According to r2SCAN+rVV10, (B, F) co-doped rutile TiO2 with 1 B replacing Ti and 1 F replacing O in 16 formula units (most stable arrangement identified, P1 cell fully relaxed at 0 GPa) (remark: not checked against measurements; the rutile cell can't hold a distortion that may lower it) has an effective coordination number of B of 3, a largest displacement of B from its ideal site of 1.13 Å, a largest displacement of O from its ideal site of 0.31 Å and a largest displacement of F from its ideal site of 0.21 Å.